At the RPBE ΔSCF on r2SCAN+rVV10 geometries level, a C atom (in C4H12NSi; bonded to 3 H and Si; one of 2 alike) of reacted SiMe3(NMe2) (split into C4H12NSi (on Ir and O) and CH3 (on O)) on 0.25 ML O(fcc)/Ir(111)-(2×2) (coverage = 0.98/nm2) (remark: its lab check passed, but had no case like this; other products may be lower; the hole is probably overscreened in this small cell) shows a BE(C 1s) relative to the Fermi edge with single-line experimental calibration of 284.26 eV. According to PBEsol ΔSCF on r2SCAN+rVV10 geometries, a C atom (in C2H6In; bonded to 3 H and In; one of 2 alike) of the adsorbed product of the step InMe3 → InMe2* + Me* on bare Rh(111) (coverage 1.01 per nm²) (remark: its lab check passed, but had no case like this; the product may have lower forms) has a BE(C 1s) relative to the Fermi edge with single-line experimental calibration of 282.88 eV. At the RPBE ΔSCF on r2SCAN+rVV10 geometries level, a C atom (bonded to H, N and C) of intact adsorbed pyridine on adsorbate-free Mo (110) facet (coverage = 0.89/nm2) (remark: its lab check passed, but had no case like this) shows a BE(C 1s) relative to the Fermi edge with single-line experimental calibration of 285.12 eV. At the PBEsol ΔSCF on r2SCAN+rVV10 geometries level, a C atom (in C7H11HfN; bonded to H, 2 C and Hf; one of 5 alike) of the adsorbed product of the step O-H* + O-Hf(C5H5)(NMe2)2* → (O)2Hf(C5H5)(NMe2)* + HNMe2 (earlier: HfCp(NMe2)3 binds at O-H and loses NMe2 as HNMe2) on amorphous SiO2 surface with OH at an areal density of 4.1 nm⁻² (coverage = 0.69/nm2) (remark: its lab check passed, but had no case like this; one small patch, and a learned potential made the glass; the surface is metastable, as it has a lower form; the product may have lower forms) shows a BE(C 1s) relative to E_vac of the surface prior to adsorption (single-line experimental calibration) of 290.73 eV.